Computed values

At the PBEsol level, HfPtCuZn [F-43m, #216] shows a Debye temperature ΘD from the average sound velocity of 176.0 K.

At the PBEsol level, InGa2AlO6 [R-3, #148] shows a Debye temperature ΘD from the average sound velocity of 595.9 K.

According to PBEsol, RbAu3S2 [P-3m1, #164] has a Debye temperature ΘD from the average sound velocity of 99.05 K.

At the PBEsol level, PtRhAl2 [I4/mmm, #139] shows a Debye temperature ΘD from the average sound velocity of 397.7 K.

According to SevenNet-l3i5 (machine-learned potential), ScSeO3Cl [P21/m, #11] has a Debye temperature ΘD from the average sound velocity of 323.9 K.

According to HSE06, NiAuPb2 [P-3m1, #164] has a Debye temperature ΘD from the average sound velocity of 169.2 K.

At the PBEsol level, La4As3Sb [Cmmm] shows a Debye temperature ΘD from the average sound velocity of 264.3 K.

According to HSE06, BaPtSb2 [P2/m, #10] has a Debye temperature ΘD from the average sound velocity of 188.4 K.

At the PBEsol level, GaAlBAs3 [P3m1, #156] shows a Debye temperature ΘD from the average sound velocity of 400.7 K.

At the LDA level, Mg3BeS2Se2 [R3m] shows a Debye temperature ΘD from the average sound velocity of 287.6 K.

At the HSE12s level, Zr2CuSn [P4/mmm, #123] shows a Debye temperature ΘD from the average sound velocity of 285.4 K.

According to PBEsol, SnZrBr6 [R-3, #148] has a Debye temperature ΘD from the average sound velocity of 160.3 K.

According to HSE12, TaRh [P4/mmm, #123] has a Debye temperature ΘD from the average sound velocity of 327.8 K.

According to LDA, NaBeP [P4/nmm] has a Debye temperature ΘD from the average sound velocity of 560.0 K.

At the PET-OMat-S (machine-learned potential) level, LiNaAlGaS4 [I-4, #82] shows a Debye temperature ΘD from the average sound velocity of 311.0 K.

According to PBEsol, NbSbP2O10 [P4mm] has a Debye temperature ΘD from the average sound velocity of 613.9 K.